Simulation summary

- orthorhombic Sr4Ag3Mn2O4S4 in Ibam, orthorhombic: PBEsol+DMFT at 600 K resistivity's change with a tenth of the assumed scattering rate 7 %, paramagnet's electronic thermal conductivity at 600 K by DMFT 0.6 W/(m K), paramagnet's power factor at 600 K by DMFT 0.0 μW/(cm K²)
- orthorhombic In2TiO5 (indium titanate) in Pnma, orthorhombic: DD-r2SCANH with spin-orbit coupling calculated band gap 4.44 eV
- hexagonal GdZnAl in P63/mmc, hexagonal: r2SCAN meta-GGA calculated band gap 0.00 eV
- Ba2Mg3H10 in C2/m: Boltzmann equation in r2SCAN share of the lattice thermal conductivity that is tunnelling between modes in r2SCAN at 300 K 7.87 %, ratio of the best direction's lattice thermal conductivity to the worst's at 300 K by the Boltzmann equation in r2SCAN 1.87, lattice thermal conductivity in its worst direction at 300 K by the Boltzmann equation in r2SCAN 2.87 W/(m K), mean width of the phonons, as a share of their frequency, in r2SCAN at 300 K 2.4 %, mean lattice thermal conductivity at 300 K by the Boltzmann equation in r2SCAN 4.13 W/(m K)
- trigonal Ti2V4O9 in P-3c1, trigonal: r2SCAN+U volume 10.3 Å³ per atom
- monoclinic Cu2SiS3: a photodiode's simulation (drift-diffusion, with HSE06's gap and AMSET on r2SCAN's bands) bandwidth-efficiency product 0.00 GHz
- chalcopyrite MgSiAs2 in I-42d, temperature: 300, mass of: Mg, mass: 112.4: Boltzmann equation in r2SCAN, with Mg's mass set to 112.4 share of the lattice thermal conductivity that is tunnelling between modes at 300 K by the Boltzmann equation in r2SCAN, with one element's mass changed 0.96 %, share of the heat-carrying phonons' scattering that is by four-phonon collisions at 300 K by the Boltzmann equation in r2SCAN, with one element's mass changed 8.3 %, free path beyond which half of the heat is carried at 300 K by the Boltzmann equation in r2SCAN, with one element's mass changed 254.4 nm, lattice thermal conductivity along a at 300 K by the Boltzmann equation in r2SCAN, with one element's mass changed 10.78 W/(m K), lattice thermal conductivity along b at 300 K by the Boltzmann equation in r2SCAN, with one element's mass changed 10.78 W/(m K), lattice thermal conductivity along c at 300 K by the Boltzmann equation in r2SCAN, with one element's mass changed 9.65 W/(m K)
- hexagonal SrTa4O11 in P6322, hexagonal: r2SCAN+rVV10 shear modulus 45 GPa, Young's modulus 126 GPa